DFT results

RPBE on r2SCAN geometries run on Ru2Al3 (I4/mmm, no. 139), vacancy-mediated Na diffusion, on Ru's site, paired with a vacancy of Ru (remark: not checked against measurements) finished: solute–vacancy binding energy (positive = attractive) = 0.75 eV
HSE06 on r2SCAN geometries run on amorphous indium gallium zinc oxide with an atomic ratio of In:Ga:Zn = 2:3:1, O atom (bonded to 1 In and 3 Ga; 2.86 Å from the defect) at an O vacancy holding two H (charge 0; as two H on metals; the missing O was bonded to 1 In, 2 Ga and 1 Zn; nearest metals Ga at 2.0 Å, Ga at 2.2 Å, In at 2.3 Å, Zn at 2.8 Å and Ga at 3.4 Å) (remark: such values missed their lab check; a learned potential made the glass) finished: nuclear quadrupole coupling constant C_Q of ¹⁷O = -2.78 MHz
r2SCAN meta-GGA run on titanium aluminide (P4/mmm, no. 123), L10 structure, in tension along [110], other stresses relaxed (remark: this method missed its lab check; in r2SCAN an instability sets in before the peak) finished: theoretical tensile strength, taken at the first true-stress peak = 10.9 GPa, ideal strength normalized by Young's modulus = 0.065
rev-vdW-DF2//r2SCAN+rVV10 run on anatase-phase TiO2(001) slab, bare at the start, after O → 2 Br replacement at 7.0 O sites per nm², 1.28 nm² cell (remark: a rebuilt layer, which a real surface needn't reach; the starting surface has a lower form) finished: vacuum-level shift ΔE_vac from the unmodified surface, with the slab-interior potential as reference = 0.77 eV
rev-vdW-DF2 run on the reaction BH3* + I* → BH2* + HI* on Mo(321) precovered with 6.3 I per nm², 1.11 nm² cell (remark: this method missed its lab check on clean surfaces' barriers; the barrier may be too high, as the path starts above the reactants' lowest state; the layer rearranges into a higher form than its reference, and a lower one may exist) finished: Ea relative to separately adsorbed reactants = 2.21 eV, difference in gas-referenced transition-state energy between the covered and clean surfaces (covered − clean) = 1.20 eV
PBEsol at r2SCAN's lattice run on zinc blende indium phosphide (F-43m, no. 216), O substitutional on P paired with a C substitutional on P, charge 0, Cs symmetry (remark: the structure may be metastable in r2SCAN) finished: ⟨d(C–In)⟩ (defect C, 3 neighbors, 64-site cell, 1 k-point) = 2.212 Å, ⟨d(O–In)⟩ (defect O, 3 neighbors, 64-site cell, 1 k-point) = 2.212 Å
HSE06-D3(BJ)//r2SCAN+rVV10 run on slab of Si0.5Ge0.5(100) with OH and H bonded to the Si and Ge atoms of each dimer, respectively, on alternating sides of the row, etch step (*GeH)(*Si)2Si(OH) + H2O(g) + H2O(g) → (*Si)2Si(OH)2 + *GeH2 + H2O(g) (H2O breaking the Si-Ge dimer bond, with a second H2O as the proton's relay), at the Si that starts bonded to O at 1.66, Si at 2.35, Si at 2.36 and Ge at 2.47 Å, whose 2.47 Å bond breaks, 1.22 nm² cell (remark: its k-points omit Γ, so the gap may be too wide; one random arrangement of the alloy) finished: E_LUMO − E_vac of the slab (after the step, any gaseous product desorbed) = -3.12 eV
r2SCAN meta-GGA run on Ir atom dissolved interstitially in amorphous Ta3N5, charge -1, mean over cells' lowest sites (remark: this method missed its lab check; a learned potential made the glass; charge or spin leaves the guest in some cells) finished: distance between Ir and the closest atom = 2.04 Å
r2SCAN with HSE06 band edges run on ordered In0.5Al0.5P (P-4m2, no. 115), Rh substitutional on Al (remark: a lower state may be missing; such peaks were too low in GaN) finished: peak emission energy Eem for hole capture at charge -1 (if radiative) = 1.04 eV
PW6B95-D3(BJ)//ωB97X-D3(BJ) run on gas-phase protonolysis of the In–Cp bond in CpIn by CH3CH2OH, giving In(CH3CH2O) + CpH (remark: the same calculation in ωB97M-V missed its lab check on activation energies; the saddle lies below the separated products) finished: enthalpy of activation at 298 K (singlet pathway, from separated reactants) = 66.2 kJ mol⁻¹
HSE06-D3//r2SCAN+rVV10 run on adsorbed NO on clean Cu2O(111), coverage 0.81 per nm², intact (remark: not checked against measurements; distant slab atoms move, so it may depend on the cell's size; the surface is metastable, as it has a lower form) finished: electronic adsorption energy ΔE_ads, exothermic negative = -0.88 eV
ωB97X-D3(BJ) run on the gas-phase ligand exchange TiH3Br + BH3 → TiH4 + BH2Br finished: ΔS of reaction at 1 bar and 298 K = -1.7 J/(mol K), ZPE correction to ΔH_rxn = -4.0 kJ mol⁻¹
r2SCAN meta-GGA run on HfC (Fm-3m), dissolved Ga, rich limits set by the pure elements or spontaneous vacancies, ignoring other compounds (remark: this method missed its lab check; this route is in doubt) finished: equilibrium activation energy for diffusion by the Hf vacancy mechanism, relative to its most stable site (Hf-rich limit) = 13.80 eV, equilibrium activation energy Q for diffusion via Hf vacancies in the C-rich limit, measured from its lowest-energy site = 9.83 eV
optB88-vdW//rev-vdW-DF2 run on RhCl(CO)2 on the Al/Rh-terminated (110) surface of RhAl at an initial CH3CH(CH2)CH3 coverage of 3.0 nm⁻², 1.01 nm² cell (remark: the same calculation in rev-vdW-DF2 missed its lab check on clean surfaces) finished: adsorbate binding energy (negative = attractive) = -3.16 eV
r2SCAN ΔSCF on HSE06 geometries run on non-crystalline SiO2 layer over a non-crystalline InGaZnO4 underlayer, In atom (bonded to 4 O at 2.12 to 2.16 Å and 1 S at 2.48 Å; bonded to the added S; 0.8 Å into the amorphous InGaZnO4 from the interface) at an O vacancy with added S (charge 0; 1.5 Å into the amorphous InGaZnO4 from the interface) in a stack (remark: atoms' shifts narrowly missed their lab check; one small model of the interface) finished: ΔBE(In 3d) vs. the interior mean of defect-free amorphous InGaZnO4 = 0.99 eV
DD-r2SCAN run on hexagonal lanthanum oxide, Sb substitutional on La, net spin 0 μB at charge +2 and 1 μB at charge +1, in a metastable form at charge +1 (remark: one charge is never the lowest (negative U); one vibration describes it poorly; the host also self-traps holes; such barriers missed their lab check, and real ones can be far lower) finished: classical hole-capture energy barrier from the crossing of the configuration-coordinate curves, initial charge +1 = 0.58 eV, nonradiative hole capture barrier in the Marcus approximation, charge state +1 before capture = 0.31 eV
ωB97X-D3(BJ) run on reactant complex of the gas-phase protolysis WHCp2I + HI → WCp2I2 + H2, singlet finished: scissile W–H bond distance = 1.70 Å, Mayer bond order of the W–H bond broken in the reaction = 0.82, scissile H–I bond distance = 1.64 Å, Mayer bond order of the H–I bond broken in the reaction = 0.87, separation of the tungsten and iodine atoms between which the reaction forms a bond = 4.40 Å, Mayer bond order (MBO) of the W–I bond created during the reaction = 0.06
r2SCAN+rVV10//rev-vdW-DF2 run on the reaction CH3CH2I* → C2H5* + I* on Ru(0001) precovered with 3.1 Me-amd per nm², 1.59 nm² cell, Me-amd: N,N'-dimethylacetamidinate (remark: not checked against measurements) finished: energy change of the surface reaction, each species adsorbed on its own = -1.39 eV
r2SCAN meta-GGA run on ordered Hf0.5Zr0.5O2 (Pc, no. 7), Al substitutional on Hf, net spin 2 μB at charge +1 and 1 μB at charge 0 (remark: the same atoms are lower as another defect; one charge would lose its carrier to a band; the host also self-traps holes; such energies were too low in their lab check) finished: vertical photoionisation energy for hole release from charge state +1 = 0.95 eV
r2SCAN meta-GGA run on Cu substituting for Al at the Σ5 (210)[001] symmetric tilt grain boundary in CsCl-type RuAl, one solute atom per 1.19 nm² (remark: not checked against measurements) finished: E_seg,min (from a substitutional site in bulk RuAl, negative if bound) = -0.51 eV
HSE06 hybrid DFT run on cubic yttrium oxide (Ia-3, no. 206), vacant Y site paired with a F substitutional on O, charge -1, spin 1/2, on the Y site with 6 O at a mean 2.28 Å, about C1 symmetry, nucleus: O with 3 Y at 2.28 to 2.40 Å, with the most spin (remark: this charge is never the stable one) finished: ¹⁷O Fermi contact term = -40.8 MHz, ¹⁷O dipolar hyperfine coupling T (A∥ = a_iso + 2T) = -126 MHz, ¹⁷O quadrupolar coupling constant CQ = -16.0 MHz, asymmetry parameter η = 0.03, Voronoi spin population of the atom = 0.887 electrons, s contribution to the site's PAW-sphere spin magnetisation = 0.012 electrons
HSE06 on r2SCAN geometries run on amorphous indium gallium zinc oxide with an atomic ratio of In:Ga:Zn = 1:1:4, Zn atom (neighbours O at 1.87, 1.88 and 1.96 Å; nearest metal Zn at 2.86 Å; 2.35 Å from the defect) at an O vacancy (charge +2; the missing O was bonded to 1 Ga and 2 Zn; nearest metals Zn at 2.1 Å, Zn at 2.3 Å, Ga at 2.9 Å, Zn at 3.1 Å and Zn at 3.2 Å) (remark: such values missed their lab check; a learned potential made the glass) finished: nuclear quadrupole coupling constant C_Q of ⁶⁷Zn = 50.7 MHz, electric field gradient asymmetry parameter = 0.41
transition-state theory with Eckart tunneling on PW6B95-D3(BJ)//ωB97X-D3(BJ) run on the gas-phase reaction MoH2Cp2 + SiH(OSiH3)3 → MoH(Si(OSiH3)3)Cp2 + H2, second reactant: a molecular model of a hydride; surface modeled: silica (remark: not checked against measurements) finished: log10 k at 100 °C (high-pressure limit, k in cm³ molecule⁻¹ s⁻¹) = -38.3, log10 k at 200 °C (high-pressure limit, k in cm³ molecule⁻¹ s⁻¹) = -33.3, log10 k at 300 °C (high-pressure limit, k in cm³ molecule⁻¹ s⁻¹) = -30.0, log10 k at 400 °C (high-pressure limit, k in cm³ molecule⁻¹ s⁻¹) = -27.6
LAK on r2SCAN geometries run on non-crystalline In-Ga oxide of metal composition In:Ga = 2:1, O atom (bonded to 3 In and 1 Ga at 2.10 to 2.22 Å), defect-free, quenched sample 5 (remark: such values missed their lab check; a learned potential made the glass) finished: nuclear quadrupole coupling constant C_Q of ¹⁷O = -2.16 MHz